A 2D sheet of ordered ReSe₁.₅S₀.₅ (both in-plane lattice constants changed by +1.5%) was studied in HSE06, where its calculated smallest valence-to-conduction band gap at the same k-point equals 1.977 eV.
Within HSE06, a 2D sheet of BaGeO₂ (fixed PbGeO₂ cell) is found to have a calculated smallest valence-to-conduction band gap at the same k-point of 2.825 eV.
the cadmium tin zinc oxide CdSn₂ZnO₄ (space group I4mm) was studied in r2SCAN+rVV10, where its calculated smallest valence-to-conduction band gap at the same k-point equals 1.037 eV.
Within HSE06@PBE, AlB₅N₆ (space group P3m1) (uniaxial strain ∥ [11̄00]: +1%) is found to have a calculated smallest valence-to-conduction band gap at the same k-point of 6.176 eV.